[rVV10] trigonal ordered Si₀.₅Ge₀.₅O₂ (P-3m1, No. 164): polycrystalline shear modulus in the Voigt-Reuss-Hill approximation = 45.68 GPa, Young's modulus (Voigt–Reuss–Hill average) = 115.5 GPa, elastic stiffness constant C11 = 390.1 GPa, elastic stiffness constant C12 = 117.5 GPa, elastic stiffness constant C13 = 11.31 GPa